Computed values

At the hybrid DFT (HSE06) level, the N-Hf pair ($\mathrm{N_{O}}$–$\mathrm{Hf_{Ge}}$) in hexagonal germania (ground-state configuration in each charge state) (remark: the pair may not be bound; the supercell may bias an open shell's anisotropy; not checked against measurements) shows a formation energy sensitivity to equibiaxial tensile strain in the (001) plane for the defect with charge 0, ∂E$_{form}$/∂ε of -76 meV/%, a lowest slope of formation energy vs. tensile strain among defect orientations, uniaxial stress along [100], charge 0 of -53 meV/% and a strain sensitivity of the defect formation energy under [100] uniaxial tensile stress, signed maximum over orientations (q = 0) of 9 meV/%. At the HSE06 on r²SCAN+rVV10 geometries level, O-deficient orthorhombic Pca2_1 ZrO$_{2}$ with uncompensated vacancies on 1.56% of the O sites (pseudomorphic to the polar phase's (001) plane biaxially strained by +2%, adopting its own minimum-energy orientation, Zr$_{32}$O$_{63}$ cell) (remark: not checked against measurements) shows a calculated band-gap energy (counting any defect levels) of 2.23 eV.